{"formula": "Al2Se3", "sg": "Cc", "case": "Al on Se's site, site 4a at 0.15 0.25 0.89", "xc": "r²SCAN+rVV10 with HSE06 band edges", "remark": "further charges may be stable", "charge-state transition level (0/-1) referenced to the VBM [eV]": 1.64, "charge-state transition level (0/-1) under the CBM [eV]": 1.33}
{"formula": "trigonal InScCu2O4", "sg": "P-3m1", "case": "magnesium atom occupying a scandium lattice site", "xc": "r²SCAN with HSE06 band edges", "remark": "further charges may be stable", "charge-state transition level (0/-1) referenced to the VBM [eV]": 0.35, "charge-state transition level (0/-1) under the CBM [eV]": 1.76}
{"formula": "cubic RuSe2", "case": "ruthenium vacancy", "xc": "HSE06 hybrid DFT", "remark": "further charges may be stable", "charge-state transition level (0/-1) referenced to the VBM [eV]": 0.70, "charge-state transition level (0/-1) under the CBM [eV]": 0.56, "charge-state transition level (-1/-2) referenced to the VBM [eV]": 0.95, "charge-state transition level (-1/-2) under the CBM [eV]": 0.31}
{"formula": "chalcopyrite MgSiP2", "sg": "I-42d", "case": "magnesium vacancy", "xc": "r²SCAN with HSE06 band edges", "charge-state transition level (+4/+3) referenced to the VBM [eV]": 0.28, "charge-state transition level (+4/+3) under the CBM [eV]": 1.73, "charge-state transition level (+3/+2) referenced to the VBM [eV]": 0.34, "charge-state transition level (+3/+2) under the CBM [eV]": 1.66, "charge-state transition level (-1/-2) referenced to the VBM [eV]": 1.14, "charge-state transition level (-1/-2) under the CBM [eV]": 0.86}
{"formula": "Cu2HgGeSeS3", "sg": "Cm", "case": "Li on Hg's site", "xc": "HSE06 hybrid DFT", "charge-state transition level (0/-1) referenced to the VBM [eV]": 0.04, "charge-state transition level (0/-1) under the CBM [eV]": 0.90}
{"formula": "MgHgZn2S4", "sg": "I-42m", "case": "Zn vacancy", "xc": "r²SCAN with HSE06 band edges", "remark": "further charges may be stable", "charge-state transition level (+3/+2) referenced to the VBM [eV]": 0.04, "charge-state transition level (+3/+2) under the CBM [eV]": 2.63, "charge-state transition level (+2/0) referenced to the VBM [eV]": 0.71, "charge-state transition level (+2/0) under the CBM [eV]": 1.97, "charge-state transition level (-1/-2) referenced to the VBM [eV]": 1.20, "charge-state transition level (-1/-2) under the CBM [eV]": 1.48}
{"formula": "Ge(SO3)2", "sg": "P21/c", "case": "Al on Ge's site", "xc": "HSE06 hybrid DFT", "charge-state transition level (0/-1) referenced to the VBM [eV]": 1.36, "charge-state transition level (0/-1) under the CBM [eV]": 3.71}
{"formula": "wurtzite InP", "case": "indium-on-phosphorus antisite", "xc": "r²SCAN+rVV10 with HSE06 band edges", "charge-state transition level (+2/+1) referenced to the VBM [eV]": 0.14, "charge-state transition level (+2/+1) under the CBM [eV]": 1.34, "charge-state transition level (+1/0) referenced to the VBM [eV]": 0.55, "charge-state transition level (+1/0) under the CBM [eV]": 0.93, "charge-state transition level (0/-1) referenced to the VBM [eV]": 0.88, "charge-state transition level (0/-1) under the CBM [eV]": 0.60}
{"formula": "hexagonal BN", "case": "nitrogen–hydrogen defect pair (N_B–H_i)", "xc": "r2SCAN meta-GGA", "remark": "some electrons of N_B–H_i(-3) may be the host's own; N_B–H_i(-3) may not be converged", "charge-state transition level (-2/-3) referenced to the VBM [eV]": 4.46}
{"formula": "zinc-blende CdTe", "sg": "F-43m", "case": "tellurium vacancy", "xc": "HSE06 hybrid DFT", "remark": "further charges may be stable", "charge-state transition level (+2/0) referenced to the VBM [eV]": 1.02, "charge-state transition level (+2/0) under the CBM [eV]": 0.55}
{"formula": "rhombohedral SnCdF6", "sg": "R-3", "case": "cadmium-on-tin antisite", "xc": "HSE06 hybrid DFT", "charge-state transition level (-1/-2) referenced to the VBM [eV]": 3.10, "charge-state transition level (-1/-2) under the CBM [eV]": 3.15}
{"formula": "tetragonal HfBa2O4", "sg": "I4/mmm", "case": "chlorine atom occupying an oxygen lattice site, Wyckoff 4e, x = 0, y = 0, z = 0.16", "xc": "r²SCAN with HSE06 band edges", "charge-state transition level (+1/0) referenced to the VBM [eV]": 4.84, "charge-state transition level (+1/0) under the CBM [eV]": 0.01}
{"formula": "cubic ordered Ba0.25Sr0.75F2", "sg": "Pm-3m", "case": "strontium vacancy", "xc": "r²SCAN with HSE06 band edges", "remark": "further charges may be stable", "charge-state transition level (-1/-2) referenced to the VBM [eV]": 3.07, "charge-state transition level (-1/-2) under the CBM [eV]": 5.56}
{"formula": "orthorhombic Y3O4Br", "sg": "Cmcm", "case": "bromine-on-oxygen antisite, Wyckoff position 4c at (0, 0.57, 0.25)", "xc": "r²SCAN with HSE06 band edges", "remark": "further charges may be stable", "charge-state transition level (+1/0) referenced to the VBM [eV]": 4.82, "charge-state transition level (+1/0) under the CBM [eV]": 0.96, "charge-state transition level (0/-1) referenced to the VBM [eV]": 5.32, "charge-state transition level (0/-1) under the CBM [eV]": 0.46}
{"formula": "monoclinic HfO2", "sg": "P2_1/c", "case": "strontium–vacancy defect pair (Sr_Hf–V_O)", "xc": "PBE0", "charge-state transition level (0/-1) referenced to the VBM [eV]": 4.74, "charge-state transition level (-1/-2) referenced to the VBM [eV]": 5.31}
{"formula": "Ruddlesden–Popper Ti2Sr3O7", "sg": "I4/mmm", "case": "interstitial hydrogen atom", "xc": "DD-RSH-CAM", "charge-state transition level (+1/-1) referenced to the VBM [eV]": 4.06, "charge-state transition level (+1/-1) under the CBM [eV]": 0.60}